Calculated properties

CdTe (F-43m), coherent twin boundary on (111), a rotation twin, under 3% compressive strain along the plane's normal, counting the work against that constant stress by PBEsol on r2SCAN geometries (remark: not checked against measurements) => planar fault energy 7.9 mJ/m²